When the gas-phase dissociative ionization e⁻ + MoCl4(NCMe)2 → MoCl4(NCMe)⁺ + MeCN + 2 e⁻ (NCMe: acetonitrile) is calculated with B2GP-PLYP-D3(BJ)//ωB97X-D3(BJ) (remark: not checked against measurements), the thermodynamic energy threshold E_thr at 0 K is 8.43 eV.
We ran ωB97M-V//ωB97X-D3(BJ) on the CO⁺ + Ni(C2H4) + 2e⁻ fragmentation channel of gas-phase Ni(C2H4)(CO) under electron impact (remark: not checked against measurements) and found that its thermodynamic energy threshold E_thr at 0 K is 16.01 eV.
When the dissociative attachment process e + TaO2Br → Br + TaO2⁻ in the gas phase is calculated with PBE0-D3(BJ)//ωB97X-D3(BJ) (remark: not checked against measurements), the thermodynamic energy threshold E_thr at 0 K is 1.83 eV.
We ran B2GP-PLYP-D3(BJ)//ωB97X-D3(BJ) on the gas-phase dissociative ionization e⁻ + Ru(PMe3) → Ru + PMe3⁺ + 2 e⁻ (remark: not checked against measurements; spin-contaminated; an atom's spin-orbit lowering may be too small) and found that its thermodynamic energy threshold E_thr at 0 K is 9.29 eV.
When O-atom loss on electron ionization of gaseous WOF4(AsH3) (products: WF4(AsH3)⁺ + O + 2 e⁻) is calculated with PBE0-D3(BJ)//ωB97X-D3(BJ) (remark: not checked against measurements), the thermodynamic energy threshold E_thr at 0 K is 14.63 eV.
When the gas-phase dissociative electron attachment e⁻ + RhF → Rh⁻ + F is calculated with CCSD(T)//ωB97X-D3(BJ) (remark: not checked against measurements; an atom's spin-orbit lowering may be too small), the thermodynamic energy threshold E_thr at 0 K is 2.82 eV.
When the gas-phase ion-pair formation e⁻ + GePhCl3 → GeCl3⁻ + Ph⁺ + e⁻ is calculated with r2SCAN-D4//ωB97X-D3(BJ) (remark: not checked against measurements), the thermodynamic energy threshold E_thr at 0 K is 7.93 eV.
We ran ωB97M-V//ωB97X-D3(BJ) on the gas-phase ion-pair formation e⁻ + Rh(Me-amd)(cod) → Rh(cod)⁺ + Me-amd⁻ + e⁻ (Me-amd: N,N'-dimethylacetamidinato, cod: 1,5-cyclooctadiene) (remark: not checked against measurements) and found that its thermodynamic energy threshold E_thr at 0 K is 8.08 eV.
When the gas-phase dissociative ionization e⁻ + MeN=CH2 → CH2NCH2⁺ + H + 2 e⁻ (parent molecule: N-methylmethanimine) is calculated with r2SCAN-D4//ωB97X-D3(BJ), the thermodynamic energy threshold E_thr at 0 K is 10.44 eV.
When the gas-phase dissociative ionization e⁻ + Mo(CO)3(PMe3) → Mo(CO)2(PMe3) + CO⁺ + 2 e⁻ is calculated with B2GP-PLYP-D3(BJ)//ωB97X-D3(BJ) (remark: not checked against measurements), the thermodynamic energy threshold E_thr at 0 K is 15.97 eV.
We ran ωB97M-V//ωB97X-D3(BJ) on the gas-phase dissociative ionization e⁻ + SiCl2(OiPr) → SiCl2⁺ + OiPr + 2 e⁻ (remark: not checked against measurements) and found that its thermodynamic energy threshold E_thr at 0 K is 12.57 eV.
When the gas-phase ion-pair formation e⁻ + Ni(CO)2(py) → Ni(CO)2⁻ + pyridine⁺ + e⁻ (py: pyridine) is calculated with PBE0-D3(BJ)//ωB97X-D3(BJ) (remark: not checked against measurements; the double hybrid and the other functionals disagree), the thermodynamic energy threshold E_thr at 0 K is 9.35 eV.